Calculated properties

HSE06 on r2SCAN geometries gives an O atom (bonded to 2 In and 2 Zn; 3.94 Å from the defect) at an O vacancy holding one H (charge -1; as H on metal; the missing O was bonded to 2 In and 2 Zn; nearest metals Zn at 2.1 Å, In at 2.2 Å, In at 2.3 Å, Zn at 2.3 Å and Ga at 3.4 Å) in low-density amorphous InGaZnO4 (5.24 g/cm³) (remark: such values missed their lab check; a learned potential made the glass; it may ionize in a larger cell; metals trap two of the electrons, and in HSE06 such forms are almost never as stable as charge +1) a quadrupole coupling C_Q of ¹⁷O of 4.91 MHz.
LAK on r2SCAN geometries gives an O atom (bonded to 3 In; 2.91 Å from the defect) at an O vacancy holding two H (charge +2; as one H on metal and a hydroxyl; the missing O was bonded to 3 In and 1 Ga; nearest metals Ga at 1.8 Å, In at 2.3 Å, In at 2.5 Å, In at 2.5 Å and Ga at 3.6 Å) in amorphous In-Ga-Zn oxide (In:Ga:Zn = 2:1:2) (remark: such values missed their lab check; a learned potential made the glass) a quadrupole coupling C_Q of ¹⁷O of 4.66 MHz.
HSE06 on r2SCAN geometries predicts that an O atom (bonded to 4 Zn; 3.94 Å from the defect) at an O vacancy (charge 0; the missing O was bonded to 4 Zn; nearest metals Zn at 1.5 Å, Zn at 1.7 Å, Zn at 2.0 Å, Zn at 2.1 Å and Zn at 2.8 Å) in amorphous Ga-Zn-O with Ga:Zn = 1:5 (remark: such values missed their lab check; a learned potential made the glass) has a quadrupole coupling C_Q of ¹⁷O of -1.99 MHz.
DFT-r2SCAN predicts that an O atom (bonded to 1 In and 3 Zn; 3.33 Å from the defect) at an O vacancy holding two H (charge +2; as one H on metal and a hydroxyl; the missing O was bonded to 2 In and 2 Zn; nearest metals Zn at 1.8 Å, Zn at 2.3 Å, In at 2.5 Å, In at 2.6 Å and Zn at 2.8 Å) in amorphous In-Zn-O with In:Zn = 1:3 (remark: such values missed their lab check; a learned potential made the glass) has a quadrupole coupling C_Q of ¹⁷O of -2.48 MHz and a field-gradient asymmetry η of 0.88.
HSE06 on r2SCAN geometries gives an O atom (bonded to 2 In, 1 Ga and 1 Zn; 3.38 Å from the defect) at interstitial H (charge -1; as H on metal; nearest metals Ga at 1.6 Å, In at 2.7 Å, Zn at 2.8 Å, In at 3.1 Å and Ga at 3.5 Å) in amorphous In-Ga-Zn oxide (In:Ga:Zn = 2:2:1) (remark: such values missed their lab check; a learned potential made the glass; usually not the lowest form at this charge; includes a lasting rearrangement of the glass) a quadrupole coupling C_Q of ¹⁷O of -2.61 MHz.
HSE06 on r2SCAN geometries gives an O atom (bonded to 2 In and 2 Zn; to 2 In and 1 Zn without the defect; 2.94 Å from the defect) at an O vacancy (charge 0; the missing O was bonded to 2 In and 1 Ga; nearest metals Ga at 1.6 Å, In at 1.9 Å, In at 2.6 Å, Zn at 2.7 Å and Zn at 2.9 Å) in amorphous 2:1:1 indium-gallium-zinc oxide (remark: such values missed their lab check; a learned potential made the glass) a quadrupole coupling C_Q of ¹⁷O of 3.06 MHz.
LAK on r2SCAN geometries predicts that an O atom (bonded to 3 In and 1 Ga; 3.07 Å from the defect) at an O vacancy holding two H (charge +2; as one H on metal and a hydroxyl; the missing O was bonded to 1 In and 2 Ga; nearest metals Ga at 1.8 Å, Ga at 1.9 Å, In at 2.4 Å, Ga at 3.4 Å and In at 3.8 Å) in amorphous In-Ga-O with In:Ga = 1:1 (remark: such values missed their lab check; a learned potential made the glass; the sign means little, as η is near 1) has a quadrupole coupling C_Q of ¹⁷O of 2.12 MHz.
HSE06 on r2SCAN geometries predicts that an O atom (bonded to 4 In; 3.41 Å from the defect) at an O vacancy (charge +2; the missing O was bonded to 4 In; nearest metals In at 2.3 Å, In at 2.3 Å, In at 2.5 Å, In at 2.6 Å and Ga at 3.7 Å) in amorphous 4:1:1 indium-gallium-zinc oxide (remark: such values missed their lab check; a learned potential made the glass) has a quadrupole coupling C_Q of ¹⁷O of -2.69 MHz.